crystal & symmetry & case & functional & remark & result \\
\hline
MnV3Fe4Co4Si4 & P-43m & - & PET-OMat-S (machine-learned potential) & - & E_f -0.5 eV atom⁻¹ \\
ordered Zr1.5Ti0.5N & #38 & (010) slab, 7.7 Å film & PBE & - & electronic density of states near the Fermi level (within about 0.2 eV) 0.913 states/eV per atom \\
TaNb2P3 & #8 & neutral missing niobium atom (site 4 of 4), 36-atom cell & PBE0 & doubtful & net spin magnetization integrated over the cell 0.500 μB; largest on-site spin moment 0.108 μB \\
Zr3S4Se2 & C2/m & - & PET-OMat-S+D3(BJ) (machine-learned potential) & - & V/N 23 Å³ per atom \\
Ta2NbN3 & Amm2 & (010) surface, 8.8 Å film & PBE & - & E_vac − E_F 4.4 eV \\
ordered ScSbSe1.5S0.5Te & - & free-standing 2D crystal & PET-MAD-S 1.6 (machine-learned potential) & - & E_f -1.0 eV atom⁻¹ \\
AlAs (aluminium arsenide) & - & film with its surfaces parallel to the (110) planes, about 12 Å thick, with P for the outermost As & rSCAN & - & theoretical energy band gap 1.4 eV \\
γ-gallium monoselenide & #160 & free-standing 2D crystal, 1 layer & PET-OMAD-S+D3(BJ) (machine-learned potential) & - & cleavage energy E_cl 0.5 J/m2 \\
Hf3ZrO8 & I-42m & neutral Hf-on-Zr antisite, 48-atom cell & LAK & - & theoretical max. energy gap near E_F 5.219 eV; theoretical ε(lowest unoccupied) − ε(highest occupied) 5.219 eV \\
Pb2TiNbO6 & #123 & - & PBE+U & - & electronic density of states near the Fermi level (within about 0.4 eV) 0.256 states/eV per atom \\
MgZn3O4 & Amm2 & (010) surface, 11.9 Å film & PBEsol & - & ionisation energy 5.9 eV \\
SnPbSi3Ge5 & #1 & - & r²SCAN+rVV10 & - & harmonic mean of the directional hole effective masses 0.093 m₀ \\